Simulation summary

SnHfSe₄, freestanding sheet, uniaxially strained by +1% along a shortest lattice vector; SevenNet-0 (machine-learned potential); strain energy per atom: 0.507 meV/atom; uniaxial stress (tension positive): 0.382 N/m
LaYAl2O6 [P4/mmm], +1.5% shear strain between [110] and [001]; MACE-MPA-0+D3(BJ) (machine-learned potential); strain energy per atom: 1.026 meV/atom; shearing stress (τ): 2.113 GPa
trigonal WTaSi₂C₄ [P3m1], -2.4% (0001) biaxial strain, out-of-plane dimension fixed; PET-OMat-S (machine-learned potential); strain energy per atom: 20.44 meV/atom; average of the two in-plane principal stresses (tension taken as positive): -11.67 GPa
trigonal Zn₃SSe₂ [P3m1], uniaxial ε_[11̄00] = +1%, ε⊥ = 0; PET-OMat-S+D3(BJ) (machine-learned potential); strain energy per atom: 0.787 meV/atom; σ_uniaxial (tensile > 0): 1.138 GPa